Computed values

F⁺ fragment ion production via e⁻ + HfF₄(CO) → HfF₃(CO) + F⁺ + 2e⁻ in the gas phase
functional: PBE0-D3(BJ)//ωB97X-D3(BJ)
remark: not checked against measurements
thermochemical threshold energy at 0 K: 23.66 eV

the gas-phase ion-pair formation e⁻ + AsH2(NHMe) → AsH2⁻ + NHMe⁺ (rearranged) + e⁻
functional: PBE0-D3(BJ)//ωB97X-D3(BJ)
remark: not checked against measurements
thermochemical threshold energy at 0 K: 7.36 eV

gas-phase ion-pair formation e⁻ + Al(OMe)2 → Al(OMe)⁺ + OCH3⁻ + e⁻
functional: ωB97M-V//ωB97X-D3(BJ)
remark: not checked against measurements
thermochemical threshold energy at 0 K: 9.85 eV

formation of the PH₂⁺/SH⁻ ion pair in electron collisions with free PH₂(SH) molecules
functional: B2GP-PLYP-D3(BJ)//ωB97X-D3(BJ)
remark: not checked against measurements
thermochemical threshold energy at 0 K: 10.32 eV

gas-phase dissociative ionization e⁻ + SbH2(NHMe) → SbH2 + NHMe⁺ (rearranged) + 2 e⁻
functional: PBE0-D3(BJ)//ωB97X-D3(BJ)
remark: not checked against measurements
thermochemical threshold energy at 0 K: 8.30 eV

electron-attachment-induced cleavage of vapor-phase BOF into neutral BF and the atomic oxygen anion
functional: CCSD(T)//ωB97X-D3(BJ)
remark: not checked against measurements
thermochemical threshold energy at 0 K: 5.89 eV

the gas-phase dissociative electron attachment e⁻ + SnH3(OSiMe3) → SnH3 + OSiMe3⁻
functional: ωB97M-V//ωB97X-D3(BJ)
remark: not checked against measurements
thermochemical threshold energy at 0 K: 1.13 eV

the gas-phase dissociative electron attachment e⁻ + GeCl3(OH) → GeCl3⁻ + OH
functional: ωB97M-V//ωB97X-D3(BJ)
remark: not checked against measurements
thermochemical threshold energy at 0 K: 0.24 eV